Computed values

orthorhombic K2SiP2 in Ibam, Al_Si center, 1 out of 6; DFT-PBEsol; substitution energy E_sub: 0.24 eV
triclinic Sn4Si4C3Ge5 in P1, Sb_Si center (site 1 of 4), 1 out of 8; DFT-PBEsol (remark: doubtful: it relaxed to a cell whose proportions differ from the given one's by over 8%); substitution energy E_sub: 0.35 eV
trigonal In6N4PAs in P3m1, C_N center (site 3 of 4), 1 out of 12; mBEEF (remark: doubtful: it includes the strain energy of another functional's geometry); substitution energy E_sub: 2.07 eV
orthorhombic CuBa2O3 in Immm, Co_Cu center, 1 out of 5; DFT-HSE06 (remark: doubtful: it includes the strain energy of another functional's geometry); substitution energy E_sub: -2.50 eV
tetragonal Sc2BaO4 in I41/amd, Lu_Sc center, 1 out of 8; DFT (LDA) (remark: doubtful: it includes the strain energy of another functional's geometry); substitution energy E_sub: -0.02 eV
SrSnGeO5 in C2/c, Pb substituting for Sn, 1 in 4; PET-OMat-S (machine-learned potential); substitution energy E_sub: 2.53 eV
KIBr6 in C2/m, Rb substituting for K, 1 in 4; PET-OMAD-S (machine-learned potential); substitution energy E_sub: -0.09 eV
orthorhombic In5P2As3 in F222, Sn_As center (site 2 of 2), 1 out of 9; DFT-PBEsol; substitution energy E_sub: 1.35 eV
matlockite-type europium oxychloride, F_O center, 1 out of 8; SevenNet-0 (machine-learned potential); substitution energy E_sub: -2.61 eV
tetragonal PdRhCa2N in P4/mmm, O_N center, 1 out of 6; DFT-HSE06 (remark: doubtful: it includes the strain energy of another functional's geometry); substitution energy E_sub: -2.43 eV
cubic Bi2Ni3Se2 in I213, Te_Se center, 1 out of 8; SevenNet-l3i5 (machine-learned potential); substitution energy E_sub: 0.00 eV
trigonal In2TaTi3C2 in P3m1, W_Ta center, 1 out of 4; DFT-HSE06 (remark: doubtful: it includes the strain energy of another functional's geometry); substitution energy E_sub: 1.11 eV
cubic Ga6IrRuBa2 in Fm-3m, Au_Ru center, 1 out of 4; DFT-r2SCAN (remark: doubtful); substitution energy E_sub: 0.47 eV
orthorhombic Hg3MgSe2Te2 in Cmm2, S_Se center, 1 out of 8; DFT (LDA) (remark: doubtful: it includes the strain energy of another functional's geometry); substitution energy E_sub: -0.15 eV
monoclinic Sn2GeSi11 in Cm, Ga_Sn center (site 1 of 2), 1 out of 6; DFT-HSE06 (remark: doubtful: it includes the strain energy of another functional's geometry); substitution energy E_sub: -0.15 eV
orthorhombic AlGa3PAs3 in Pmm2, Sn_Ga center (next to 3 As and 1 P), 1 out of 12; DFT-r2SCAN; substitution energy E_sub: 1.91 eV
TiCr2 in Fd-3m, Hf substituting for Cr, 1 in 16; PET-OMat-S (machine-learned potential); substitution energy E_sub: 1.54 eV
orthorhombic Zn3Cd2O5 in Imm2, La_Cd center, 1 out of 6; DFT (LDA) (remark: doubtful: it includes the strain energy of another functional's geometry); substitution energy E_sub: -4.74 eV
monoclinic TiZnSiO5 in Cc, In_Zn center, 1 out of 4; WC (remark: doubtful: it includes the strain energy of another functional's geometry); substitution energy E_sub: 1.29 eV
Pd3Au12In in P4/mmm, Fe substituting for Pd (site 1 of 2), 1 in 6; MACE-MPA-0 (machine-learned potential); substitution energy E_sub: 1.00 eV
MnS in Cmc21, Sb substituting for S, 1 in 16; DFT-HSE06 (remark: doubtful: it includes the strain energy of another functional's geometry); substitution energy E_sub: 6.36 eV
monoclinic SnHfS2Se2 in C2/m, Br_S center (next to 3 Sn), 1 out of 8; DFT (LDA) (remark: doubtful: it includes the strain energy of another functional's geometry); substitution energy E_sub: -0.37 eV
rhombohedral Zr3O in R-3c, Ga_Zr center, 1 out of 24; DFT-r2SCAN; substitution energy E_sub: 0.74 eV
wurtzite zinc selenide, Ta_Zn center, 1 out of 24; DFT (LDA) (remark: doubtful: it includes the strain energy of another functional's geometry); substitution energy E_sub: 3.86 eV